Simulation summary

* Cr3PtP4 (No. 6): r2SCAN meta-GGA Fermi-level DOS projected onto Cr 3d orbitals (per eV per Cr atom) 0.67, Fermi-level DOS projected onto Pt 5d orbitals (per eV per Pt atom) 0.32, Fermi-level DOS projected onto P 3p orbitals (per eV per P atom) 0.16
* ScRhSi3 (No. 65): r2SCAN meta-GGA Fermi-level DOS projected onto Sc 3d orbitals (per eV per Sc atom) 0.71, Fermi-level DOS projected onto Rh 4d orbitals (per eV per Rh atom) 0.35, Fermi-level DOS projected onto Si 3p orbitals (per eV per Si atom) 0.23
* Ca3AgAu2 (P4/mmm): r2SCAN meta-GGA Fermi-level DOS projected onto Ca 3d orbitals (per eV per Ca atom) 0.73, Fermi-level DOS projected onto Ag 4d orbitals (per eV per Ag atom) 0.030, Fermi-level DOS projected onto Au 5d orbitals (per eV per Au atom) 0.049
* KNiOs2O8 (No. 12): r²SCAN+U Fermi-level DOS projected onto Ni 3d orbitals (per eV per Ni atom) 0.087, Fermi-level DOS projected onto Os 5d orbitals (per eV per Os atom) 0.36, Fermi-level DOS projected onto O 2p orbitals (per eV per O atom) 0.11
* Sr2Pt6BSb (R-3m): r2SCAN meta-GGA Fermi-level DOS projected onto Sr 4d orbitals (per eV per Sr atom) 0.16, Fermi-level DOS projected onto Pt 5d orbitals (per eV per Pt atom) 0.22, Fermi-level DOS projected onto B 2p orbitals (per eV per B atom) 0.087, Fermi-level DOS projected onto Sb 5s orbitals (per eV per Sb atom) 0.020, Fermi-level DOS projected onto Sb 5p orbitals (per eV per Sb atom) 0.38
* NdNi4B (No. 191): r2SCAN meta-GGA Fermi-level DOS projected onto Nd 5d orbitals (per eV per Nd atom) 0.33, Fermi-level DOS projected onto Ni 3d orbitals (per eV per Ni atom) 0.34, Fermi-level DOS projected onto B 2p orbitals (per eV per B atom) 0.20
* TlCe4S8 (C2/m): r²SCAN+rVV10 Fermi-level DOS projected onto Tl 6s orbitals (per eV per Tl atom) 0.022, Fermi-level DOS projected onto Tl 6p orbitals (per eV per Tl atom) 0.016, Fermi-level DOS projected onto Ce 5d orbitals (per eV per Ce atom) 0.008, Fermi-level DOS projected onto Ce 4f orbitals (per eV per Ce atom) 2.71, Fermi-level DOS projected onto S 3p orbitals (per eV per S atom) 0.008
* ZrPo (No. 194): r2SCAN meta-GGA Fermi-level DOS projected onto Zr 4d orbitals (per eV per Zr atom) 0.59, Fermi-level DOS projected onto Po 6p orbitals (per eV per Po atom) 0.031
* Ca3Au2Si4 (No. 12): r2SCAN meta-GGA Fermi-level DOS projected onto Ca 3d orbitals (per eV per Ca atom) 0.36, Fermi-level DOS projected onto Au 5d orbitals (per eV per Au atom) 0.088, Fermi-level DOS projected onto Si 3p orbitals (per eV per Si atom) 0.35
* La6InGa2 (Immm): r2SCAN meta-GGA Fermi-level DOS projected onto La 5d orbitals (per eV per La atom) 0.96, Fermi-level DOS projected onto La 4f orbitals (per eV per La atom) 0.084, Fermi-level DOS projected onto In 5s orbitals (per eV per In atom) 0.023, Fermi-level DOS projected onto In 5p orbitals (per eV per In atom) 0.37, Fermi-level DOS projected onto Ga 4s orbitals (per eV per Ga atom) 0.013, Fermi-level DOS projected onto Ga 4p orbitals (per eV per Ga atom) 0.40
* La2MgZn2 (Cmmm): r2SCAN meta-GGA Fermi-level DOS projected onto La 5d orbitals (per eV per La atom) 1.52, Fermi-level DOS projected onto La 4f orbitals (per eV per La atom) 0.15, Fermi-level DOS projected onto Zn 3d orbitals (per eV per Zn atom) 0.015
* TaNb2Te6 (No. 12): r²SCAN+rVV10 Fermi-level DOS projected onto Ta 5d orbitals (per eV per Ta atom) 0.70, Fermi-level DOS projected onto Nb 4d orbitals (per eV per Nb atom) 0.57, Fermi-level DOS projected onto Te 5s orbitals (per eV per Te atom) 0.010, Fermi-level DOS projected onto Te 5p orbitals (per eV per Te atom) 0.20